r2SCAN gives an O interstitial (O_i) in cobalt triphosphide (Im-3, No. 204) (remark: with the framework broken) an O binding energy (one added atom) of 0.91 eV.